{"formula": "the reactant complex of the gas-phase ligand exchange HfHI3 + BH3 → HfH2I2 + BH2I", "case": "singlet", "xc": "r2SCAN-D4//ωB97X-D3(BJ)", "remark": "not checked against measurements", "enthalpy at 298 K relative to the separated reactants [kJ/mol]": -233.4}
{"formula": "the reactant complex of the gas-phase protolysis SiH(N(CH3)2)(OH)2 + H2O → Si(N(CH3)2)(OH)3 + H2", "case": "singlet", "xc": "r2SCAN-D4//ωB97X-D3(BJ)", "remark": "not checked against measurements", "enthalpy at 298 K relative to the separated reactants [kJ/mol]": -31.6}
{"formula": "product complex of the gas-phase ligand exchange MgCp2 + AlCl3 → MgCpCl + AlCpCl2", "case": "multiplicity = 1", "xc": "r2SCAN-D4//ωB97X-D3(BJ)", "remark": "not checked against measurements", "enthalpy at 298 K relative to the separated reactants [kJ/mol]": -125.2}
{"formula": "the reactant complex of the gas-phase protolysis AlCl3 + PH3 → Al(PH2)Cl2 + HCl", "case": "singlet", "xc": "PBE0-D3(BJ)//ωB97X-D3(BJ)", "remark": "not checked against measurements", "enthalpy at 298 K relative to the separated reactants [kJ/mol]": -86.0}
{"formula": "reactant complex of the gas-phase ligand exchange PtH2(CH3)Cp + BH3 → PtH3Cp + BH2CH3", "case": "multiplicity = 1", "xc": "PW6B95-D3(BJ)//ωB97X-D3(BJ)", "remark": "not checked against measurements", "enthalpy at 298 K relative to the separated reactants [kJ/mol]": -43.5}
{"formula": "pre-reaction complex of the gas-phase oxidative addition RhCl₃ + CH₃CH₂I → Rh(C₂H₅)Cl₃I", "case": "multiplicity = 1", "xc": "PW6B95-D3(BJ)//ωB97X-D3(BJ)", "remark": "not checked against measurements; a ground state's spin is unsure", "enthalpy at 298 K relative to the separated reactants [kJ/mol]": -87.6}
{"formula": "product complex of the gas-phase silylation Rh(MeCp)(chd) + SiH4 → Rh(SiH3)(chd) + MeCpH", "case": "singlet; MeCpH: 1-methylcyclopentadiene, chd: 1,3-cyclohexadiene", "xc": "PW6B95-D3(BJ)//ωB97X-D3(BJ)", "remark": "not checked against measurements", "enthalpy at 298 K relative to the separated reactants [kJ/mol]": 20.9}
{"formula": "product adduct in the gas-phase ligand-exchange reaction of InCl₃ with BBr₃ to give InBrCl₂ and BBr₂Cl", "case": "multiplicity = 1", "xc": "PW6B95-D3(BJ)//ωB97X-D3(BJ)", "remark": "not checked against measurements", "enthalpy at 298 K relative to the separated reactants [kJ/mol]": -60.0}